Calculated properties

When *NH3 → *NH2 + *H on NH*-precovered Ru(0001), 9.8 NH* nm⁻² (1.02 nm² of surface per periodic cell) is calculated with harmonic transition-state theory on RPBE//rev-vdW-DF2 (remark: the layer rearranges into a higher form than its reference, and a lower one may exist), the log10 of the reverse rate constant in s⁻¹ at 300 °C, per site at unit coverages is 8.0 and the log10 of the unblocked reaction probability per gas-surface encounter at 300 °C (no blocking by the layer) is -15.5.
We ran harmonic transition-state theory on r²SCAN+rVV10//rev-vdW-DF2 on the reaction H2O* + O* → 2 OH* on Si-terminated tetragonal WSi2(112) (remark: the same calculation in rev-vdW-DF2 missed its lab check on barriers; the surface itself rearranges) and found that its log10 of the reverse rate constant in s⁻¹ at 300 °C, per site at unit coverages is 0.7.
When the reaction Al(CH3)3Cl* + MoO2Cl* → Al(CH3)2Cl* + MoO2(CH3)Cl* on Mo(110) is calculated with harmonic transition-state theory on optB88-vdW//rev-vdW-DF2 (remark: the same calculation in rev-vdW-DF2 missed its lab check on barriers; only an estimate, as no saddle converged; further bonds break past the saddle), the log10 of the reverse rate constant in s⁻¹ at 300 °C, per site at unit coverages is 2.4.
When CHNH* → CNH* + H* on the Si-terminated C54-TiSi2(111) surface is calculated with harmonic transition-state theory on r²SCAN+rVV10//rev-vdW-DF2 (remark: the same calculation in rev-vdW-DF2 missed its lab check on barriers; the surface itself rearranges), the log10 of the reverse rate constant in s⁻¹ at 300 °C, per site at unit coverages is 7.7.
When the reaction MoH2Cp2* + H* → MoHCp2* + H2* on Si-terminated hexagonal MoSi2(10-11) is calculated with harmonic transition-state theory on r²SCAN+rVV10//rev-vdW-DF2 (remark: the same calculation in rev-vdW-DF2 missed its lab check on barriers; the surface itself rearranges), the log10 of the reverse rate constant in s⁻¹ at 300 °C, per site at unit coverages is -0.7.
When the reaction Ir(MeCp)(chd)* + O* → Ir(cyclo[C(CH2)CHCHCHCH])(chd)* + OH* on Ir(211) (chd: 1,3-cyclohexadiene) is calculated with harmonic transition-state theory on RPBE//rev-vdW-DF2 (remark: a pose with a barely broken bond is lower), the log10 of the reverse rate constant in s⁻¹ at 300 °C, per site at unit coverages is -14.0.
When the reaction RhCl(PF3)2* + Al* → Rh(PF3)2* + AlCl* on Rh(211) is calculated with harmonic transition-state theory on rev-vdW-DF2 (remark: this method missed its lab check on barriers; the barrier may be far too high, as the path may not begin at the reactant's lowest pose; only an estimate, as no saddle converged), the log10 of the reverse rate constant in s⁻¹ at 300 °C, per site at unit coverages is 4.5.
When cyclo[CH(SiI2)CHCHCHCH](ads) → cyclo[CH(SiI)CHCHCHCH](ads) + I(ads) over Si-terminated NbSi2 (10-12) is calculated with harmonic transition-state theory on optB88-vdW//rev-vdW-DF2 (remark: the same calculation in rev-vdW-DF2 missed its lab check on barriers), the log10 of the reverse rate constant in s⁻¹ at 300 °C, per site at unit coverages is 8.6.
We ran harmonic transition-state theory on RPBE//rev-vdW-DF2 on IrCl3(ad) + SiI3(ad) → IrCl2(ad) + SiClI3(ad) on IrSi(011) (Si termination, b < a < c) (remark: a lower path, on which other bonds change too, may exist; the barrier may be far too high, as the path may not begin at the reactant's lowest pose; further bonds break past the saddle) and found that its log10 of the reverse rate constant in s⁻¹ at 300 °C, per site at unit coverages is 8.0.
When the reaction Al(CH3CH(CH2)CH3)2(EtCp)* → Al(CH3CH(CH2)CH3)2* + (EtCp)* on Al/Co-terminated CoAl(110) is calculated with harmonic transition-state theory on rev-vdW-DF2 (remark: this method missed its lab check on barriers), the log10 of the reverse rate constant in s⁻¹ at 300 °C, per site at unit coverages is 5.3 and the log10 of the probability of reaction per surface impingement from the gas at 300 °C is 0.0.
We ran harmonic transition-state theory on rev-vdW-DF2 on the reaction Ni(acac)2* + H* → Ni(acac)* + Hacac* on Ni/Si-terminated NiSi(111) (Hacac: acetylacetone (enol), acac: acetylacetonate) (remark: this method missed its lab check on barriers; only an estimate, as no saddle converged) and found that its log10 of the reverse rate constant in s⁻¹ at 300 °C, per site at unit coverages is -6.1.